Simulation summary

Within r2SCAN+rVV10//rev-vdW-DF2, the reaction Ru(chd)(CO)3* → Ru(chd)(CO)2* + CO* on Ru(10-15) precovered with 5.9 O per nm² (1.69 nm² cell, chd: 1,3-cyclohexadiene) (remark: the same calculation in rev-vdW-DF2 missed its lab check on clean surfaces' barriers; the layer rearranges into a higher form than its reference, and a lower one may exist; the search may have missed a lower arrangement of the layer) is found to have a transition-state energy relative to the gas-phase reactant of -2.93 eV.
the reaction Rh(CH2CHCHCH2)(Cp)* → Rh(CH2CHCCH2)(Cp)* + H* on Rh(111) precovered with 10.2 O per nm² (1.57 nm² cell) was studied in rev-vdW-DF2 (remark: this method missed its lab check on clean surfaces' barriers; any barrier to entering the layer is left out), where its transition-state energy relative to the gas-phase reactant equals -0.39 eV.